[r²SCAN+D3(BJ)] NbReS₂Se₂ (P6̄m2, no. 187), biaxial ε∥ = +1.5%, (0001) plane: strain component in the direction normal to (0001) = -0.241 %